Calculated properties

ωB97M-V//ωB97X-D3(BJ) run on gas-phase reaction CH3C(O)OH + cyclo[NHSiH2NHSiH2] → CH3C(O)OSiH2NHSiH2NH2, second reactant: a molecular model of a silazane ring of two Si; surface modeled: silicon nitride finished: Eckart tunneling factor at the highest transition state (100 °C) = 1, Eckart tunneling factor at the highest transition state (200 °C) = 1, Eckart tunneling factor at the highest transition state (300 °C) = 1, Eckart tunneling factor at the highest transition state (400 °C) = 1
ωB97M-V//ωB97X-D3(BJ) run on bimolecular gas-phase exchange Rh(CH2CHCH2)(CO)2 + AlH3 → RhH(CO)2 + AlH2(CH2CHCH2) finished: Eckart tunneling factor at the highest transition state (100 °C) = 1, Eckart tunneling factor at the highest transition state (200 °C) = 1, Eckart tunneling factor at the highest transition state (300 °C) = 1, Eckart tunneling factor at the highest transition state (400 °C) = 1
ωB97M-V//ωB97X-D3(BJ) run on reaction of WCl5 with HI to form WCl4I and HCl in the gas phase finished: Eckart tunneling factor at the highest transition state (100 °C) = 1.3, Eckart tunneling factor at the highest transition state (200 °C) = 1.2, Eckart tunneling factor at the highest transition state (300 °C) = 1.1, Eckart tunneling factor at the highest transition state (400 °C) = 1.1
ωB97M-V//ωB97X-D3(BJ) run on gas-phase ligand exchange Ir(Me-amd)(CO)2 + BH3 → IrH(CO)2 + BH2N(C(CH3)(NCH3))(CH3), Me-amd: N,N'-dimethylacetamidinate finished: Eckart tunneling factor at the highest transition state (100 °C) = 1, Eckart tunneling factor at the highest transition state (200 °C) = 1, Eckart tunneling factor at the highest transition state (300 °C) = 1, Eckart tunneling factor at the highest transition state (400 °C) = 1
ωB97M-V//ωB97X-D3(BJ) run on bimolecular gas-phase exchange MoF6 + SiCl4 → MoClF5 + SiCl3F finished: Eckart tunneling factor at the highest transition state (100 °C) = 1, Eckart tunneling factor at the highest transition state (200 °C) = 1, Eckart tunneling factor at the highest transition state (300 °C) = 1, Eckart tunneling factor at the highest transition state (400 °C) = 1
ωB97M-V//ωB97X-D3(BJ) run on the gas-phase abstraction Ni(dmap)2 + OH → Ni(CH3N(CH3)CH2CH(CH2)O)(dmap) + H2O, dmap: 1-dimethylamino-2-propoxide finished: Eckart tunneling factor at the highest transition state (100 °C) = 1, Eckart tunneling factor at the highest transition state (200 °C) = 1, Eckart tunneling factor at the highest transition state (300 °C) = 1, Eckart tunneling factor at the highest transition state (400 °C) = 1
ωB97M-V//ωB97X-D3(BJ) run on gas-phase reaction C6H5NH2 + SiCl(OSiH3)3 → HCl + Si(OSiH3)3(NHC6H5), second reactant: a molecular model of a chloride; surface modeled: silica finished: Eckart tunneling factor at the highest transition state (100 °C) = 1, Eckart tunneling factor at the highest transition state (200 °C) = 1, Eckart tunneling factor at the highest transition state (300 °C) = 1, Eckart tunneling factor at the highest transition state (400 °C) = 1
ωB97M-V//ωB97X-D3(BJ) (ωB97X-V for some structures) run on MoOCl4 + SiH2Cl2 → MoO(SiHCl2)Cl3 + HCl (silylation, gas phase) finished: Eckart tunneling factor at the highest transition state (100 °C) = 1.9, Eckart tunneling factor at the highest transition state (200 °C) = 1.5, Eckart tunneling factor at the highest transition state (300 °C) = 1.3, Eckart tunneling factor at the highest transition state (400 °C) = 1.2
ωB97M-V//ωB97X-D3(BJ) run on gas-phase ligand exchange Ti(N(CH3)2)3Cp + AlH3 → TiH(N(CH3)2)2Cp + AlH2(N(CH3)2) finished: Eckart tunneling factor at the highest transition state (100 °C) = 1, Eckart tunneling factor at the highest transition state (200 °C) = 1, Eckart tunneling factor at the highest transition state (300 °C) = 1, Eckart tunneling factor at the highest transition state (400 °C) = 1
ωB97M-V//ωB97X-D3(BJ) run on the gas-phase abstraction Al(CH3)2Cl + Cl → Al(CH2)(CH3)Cl + HCl finished: Eckart tunneling factor at the highest transition state (100 °C) = 1, Eckart tunneling factor at the highest transition state (200 °C) = 1, Eckart tunneling factor at the highest transition state (300 °C) = 1, Eckart tunneling factor at the highest transition state (400 °C) = 1
ωB97M-V//ωB97X-D3(BJ) run on abstraction SiH2Cl2(g) + CF3(g) → SiHCl2(g) + CHF3(g) finished: Eckart tunneling factor at the highest transition state (100 °C) = 2.2, Eckart tunneling factor at the highest transition state (200 °C) = 1.6, Eckart tunneling factor at the highest transition state (300 °C) = 1.4, Eckart tunneling factor at the highest transition state (400 °C) = 1.3
ωB97M-V//ωB97X-D3(BJ) run on the gas-phase silylation Rh(C2H4)2(acac) + Si2H6 → Rh(C2H4)2(SiH3) + SiH3OC(CH3)(CHC(CH3)(O)), acac: acetylacetonate finished: Eckart tunneling factor at the highest transition state (100 °C) = 1, Eckart tunneling factor at the highest transition state (200 °C) = 1, Eckart tunneling factor at the highest transition state (300 °C) = 1, Eckart tunneling factor at the highest transition state (400 °C) = 1
ωB97M-V//ωB97X-D3(BJ) run on gas-phase reaction HfCpCl3 + cyclo[OSiH2OSiH2] → Hf(OSiH2OSiH2(cyclo[CHCHCHCHCH]))Cl3, second reactant: a molecular model of a siloxane ring of two Si; surface modeled: silica finished: Eckart tunneling factor at the highest transition state (100 °C) = 1, Eckart tunneling factor at the highest transition state (200 °C) = 1, Eckart tunneling factor at the highest transition state (300 °C) = 1, Eckart tunneling factor at the highest transition state (400 °C) = 1
ωB97M-V//ωB97X-D3(BJ) run on the gas-phase reaction MoOF4 + SiH3OH → MoO(OSiH3)F3 + HF, second reactant: a molecular model of a lone silanol, in its smallest model; surface modeled: silica finished: Eckart tunneling factor at the highest transition state (100 °C) = 1.4, Eckart tunneling factor at the highest transition state (200 °C) = 1.2, Eckart tunneling factor at the highest transition state (300 °C) = 1.2, Eckart tunneling factor at the highest transition state (400 °C) = 1.1
ωB97M-V//ωB97X-D3(BJ) run on abstraction PtF6(g) + CH3(g) → PtF5(g) + CH3F(g) (remark: spin-contaminated) finished: Eckart tunneling factor at the highest transition state (100 °C) = 1, Eckart tunneling factor at the highest transition state (200 °C) = 1, Eckart tunneling factor at the highest transition state (300 °C) = 1, Eckart tunneling factor at the highest transition state (400 °C) = 1
ωB97M-V//ωB97X-D3(BJ) run on gas-phase reaction Hf(MeCp)2(CH3)2 + SiH3OH → Hf(OSiH3)(MeCp)2(CH3) + CH4, second reactant: a molecular model of a lone silanol, in its smallest model; surface modeled: silica finished: Eckart tunneling factor at the highest transition state (100 °C) = 1.1, Eckart tunneling factor at the highest transition state (200 °C) = 1.1, Eckart tunneling factor at the highest transition state (300 °C) = 1, Eckart tunneling factor at the highest transition state (400 °C) = 1
ωB97M-V//ωB97X-D3(BJ) run on gas-phase silylation Ni(CH2CHCH2)Cp + SiH2Cl2 → Ni(SiHCl2)Cp + CH3CHCH2 finished: Eckart tunneling factor at the highest transition state (100 °C) = 1.4, Eckart tunneling factor at the highest transition state (200 °C) = 1.3, Eckart tunneling factor at the highest transition state (300 °C) = 1.2, Eckart tunneling factor at the highest transition state (400 °C) = 1.1
ωB97M-V//ωB97X-D3(BJ) run on the gas-phase ligand exchange MoO2Br2 + SiH2I2 → MoO2BrI + SiH2BrI finished: Eckart tunneling factor at the highest transition state (100 °C) = 1, Eckart tunneling factor at the highest transition state (200 °C) = 1, Eckart tunneling factor at the highest transition state (300 °C) = 1, Eckart tunneling factor at the highest transition state (400 °C) = 1
ωB97M-V//ωB97X-D3(BJ) run on homogeneous gas reaction MoO2Br2 + HCHO → Mo(HCOO)(OH)Br2 (addition route) finished: Eckart tunneling factor at the highest transition state (100 °C, singlet path) = 23, Eckart tunneling factor at the highest transition state (200 °C, singlet path) = 4.3, Eckart tunneling factor at the highest transition state (300 °C, singlet path) = 2.4, Eckart tunneling factor at the highest transition state (400 °C, singlet path) = 1.9
ωB97M-V//ωB97X-D3(BJ) run on reaction of SiBr4 with N2H4 to form SiBr3NHNH2 and HBr in the gas phase finished: Eckart tunneling factor at the highest transition state (100 °C) = 1, Eckart tunneling factor at the highest transition state (200 °C) = 1, Eckart tunneling factor at the highest transition state (300 °C) = 1, Eckart tunneling factor at the highest transition state (400 °C) = 1
ωB97M-V//ωB97X-D3(BJ) run on the gas-phase protolysis MoOCl4 + N2H4 → MoO(NH2NH)Cl3 + HCl finished: Eckart tunneling factor at the highest transition state (100 °C) = 1, Eckart tunneling factor at the highest transition state (200 °C) = 1, Eckart tunneling factor at the highest transition state (300 °C) = 1, Eckart tunneling factor at the highest transition state (400 °C) = 1
ωB97M-V//ωB97X-D3(BJ) run on the gas-phase reaction MoO2Br2 + Si(NH2)4 → MoO2(NHSi(NH2)3)Br + HBr, second reactant: a molecular model of an amino group; surface modeled: silicon nitride (remark: another of the model's groups binds in the highest saddle, which may lie too low) finished: Eckart tunneling factor at the highest transition state (100 °C) = 1, Eckart tunneling factor at the highest transition state (200 °C) = 1, Eckart tunneling factor at the highest transition state (300 °C) = 1, Eckart tunneling factor at the highest transition state (400 °C) = 1
ωB97M-V//ωB97X-D3(BJ) run on the gas-phase reaction Si(CH3)3(OCH3) + SiF(OSiH3)3 → SiF(CH3)3 + Si(OCH3)(OSiH3)3, second reactant: a molecular model of a fluoride; surface modeled: silica finished: Eckart tunneling factor at the highest transition state (100 °C) = 1, Eckart tunneling factor at the highest transition state (200 °C) = 1, Eckart tunneling factor at the highest transition state (300 °C) = 1, Eckart tunneling factor at the highest transition state (400 °C) = 1